Calculated properties

[HSE06 (partly with r²SCAN force constants) + T-matrix and Boltzmann transport] 4H-SiC in P63mc, Ge on C's site, 4H polytype, hexagonal (h) C site, charge +1, 1 unpaired electron, no free-carrier scattering, 1e20 defects/cm³ (remark: the same calculation in r2SCAN missed its lab check on dopants that give free carriers; the defect's scattering is probably a little low; leaves out scattering by the defect's spin or reorientation; rough, as its electronic state depends on the k-points; the force constants are rough): lattice thermal conductivity perpendicular to the c axis at 300 K = 145 W m-1 K-1, lattice thermal conductivity along the c axis at 300 K = 142 W m-1 K-1